Simulation summary

Cs₂MnBr₆ (cesium manganese bromide) (Fm3̄m) / r2SCAN+rVV10 / max. atomic spin moment ms 3.256 μB
MgV₂O₅ (magnesium vanadium oxide) (Cmcm) / r2SCAN+D3(BJ) / max. atomic spin moment ms 0.777 μB
brannerite UTi₂O₆, (110) facet, 3.4-Å-thick slab / HISS / max. atomic spin moment ms 1.622 μB
FeBi₂F₈ (iron bismuth fluoride) (C2/m), (110) facet, 11.5-Å-thick slab / HSE06 / max. atomic spin moment ms 3.602 μB
Ti₂FeRh₅B₂ (titanium iron rhodium boride) (P4/mbm), neutral Ti-site vacancy (V(Ti)), 40 atoms/cell / r²SCAN / max. atomic spin moment ms 3.452 μB
hexagonal HoH₃O₃ / r²SCAN / max. atomic spin moment ms 3.891 μB
CrVP₂O₈F₂ (P1̄) / LDA / max. atomic spin moment ms 2.815 μB
BaRh₂F₁₂ (barium rhodium fluoride) (P1̄), 2D sheet, 1 monolayer / rVV10 / max. atomic spin moment ms 1.002 μB
CrMoCN (P3̄m1), (112̄0) facet, 5.5-Å-thick slab / r²SCAN (remark: doubtful: differences from other cells or methods may come from unequal k-meshes, smearings or other settings) / max. atomic spin moment ms 2.017 μB
SbVS4 (C2/m), sheet, 2 layers / HSE03 / max. atomic spin moment ms 1.758 μB
Y₆TaNbO₁₄ (yttrium tantalum niobium oxide) (C2/m), neutral O-site vacancy (V(O)) (site 4 of 5), 44 atoms/cell / r²SCAN / max. atomic spin moment ms 0.505 μB
wurtz-kesterite Ag₂FeSiS₄ / LDA / max. atomic spin moment ms 3.209 μB
HfTiSi₂O₈ (Cm), neutral O-site vacancy (V(O)) (site 3 of 8), 36 atoms/cell / WC (remark: doubtful: differences from other cells or methods may come from unequal k-meshes, smearings or other settings) / max. atomic spin moment ms 1.233 μB
wurtzstannite Cu₂ZnSnS₄, I atom occupying a S lattice site (I(S)) (site 3 of 3), substitution level 1/16 / r²SCAN / max. atomic spin moment ms 0.135 μB
intermetallic SrCo₂Ga₂ (I4/mmm), (100) facet, 8.3-Å-thick slab / r²SCAN / max. atomic spin moment ms 1.677 μB
TlAt (Fm-3m), neutral Tl-on-At antisite, 32-atom cell / r²SCAN (remark: doubtful) / max. atomic spin moment ms 0.566 μB